Ge$_4$IrPt (space group I4$_1$/amd, no. 141) by DFT (r2SCAN) → mean Ir Bader volume 21.2 Å^3, mean Pt Bader volume 21.7 Å^3, mean Ge Bader volume 15.7 Å^3
Au$_5$Ir$_2$La$_4$ (space group P2/m, no. 10) by DFT (r2SCAN) → energy width ΔE of the hyperbolic window 0.00 eV, mean imaginary part of the interband dielectric function from 800 to 2500 nm 32